DFT results

Task: estimate the PET-OMAD-S (machine-learned potential) result for Ag2SiSTe2 (Cmc2_1, #36).
Answer: average volume per atom 26 Å3/atom

Q: What does r²SCAN give for a Ga-for-Cu substitution in infinite-layer CaCuO2 (1 in every 8 substituted)?
A: The D(E) averaged from about 0.4 eV below to about 0.4 eV above EF is 0.149 states/eV per atom.

Task: estimate the HSE06 result for CoNiAs (110) (F-43m, #216) (3.8 Å thick film).
Answer: D(E) averaged from about 0.2 eV below to about 0.2 eV above EF 0.456 states/eV per atom

Q: What does PBEsol give for Ru substituting for Pt (11-fold site) in Pt2Ge (P31m) (1 in 18)?
A: The D(E) averaged from about 0.4 eV below to about 0.4 eV above EF is 0.341 states/eV per atom.

Q: What does r²SCAN+D3(BJ) give for a Bi-for-Se substitution (site 3 of 4) in TaMo3Se8 (P-6m2, #187) (dopant: Bi, 12.5%)?
A: The D(E) averaged from about 0.4 eV below to about 0.4 eV above EF is 0.333 states/eV per atom.

Task: estimate the PET-OMat-S (machine-learned potential) result for neutral interstitial Y in YCoBN (P4/nmm, #129) (relative to the pure elements, supercell of 32 atoms).
Answer: defect formation enthalpy ΔHf 8.4 eV

Task: estimate the optPBE-vdW result for RuCo2Ni2 (100) (C2/m, #12) (7.2 Å thick film).
Answer: magnetic moment per atom 0.9 μ_B/atom

Task: estimate the HSE06 result for wolframite-type MgMoO4 (P2/c, #13).
Answer: shortest nearest-neighbor distance 1.761 Å

Task: estimate the r²SCAN+D3(BJ) result for Sc3As2S (P-3m1, #164).
Answer: average volume per atom 19 Å3/atom

Task: estimate the AM05 result for a W-for-Ni substitution in Ni2In3 (P-3m1, #164) (1 in every 12 substituted).
Answer: D(E) averaged from about 0.4 eV below to about 0.4 eV above EF 0.445 states/eV per atom

Task: estimate the PBEsol result for neutral interstitial B in Sr2AuIn7 (P4mm, #99) (relative to the pure elements, supercell of 30 atoms).
Answer: defect formation enthalpy ΔHf 2.7 eV

Q: What does PBEsol give for Pd6Sb2P (10-10) (P-62m, #189) (6.0 Å thick film)?
A: The surface energy per unit area is 0.9 J m⁻².